formula, symmetry, method, remark, energy relative to the composition-weighted average of Mg2ZnS2Se and Mg2ZnS2Te in their Cmc21 forms [meV per atom]
Mg4Zn2S4TeSe, Cm, r2SCAN+D4, doubtful: it includes the strain energy of another functional's geometry, 4.622